Calculated properties

We ran HSE06 on rhombohedral CoFeCrScO₆ (R3) (remark: doubtful: it includes the strain energy of another functional's geometry) and found that its energy of mixing from Cr2FeCoO6 and Sc2FeCoO6 in the R3 structure is -17.13 meV/atom.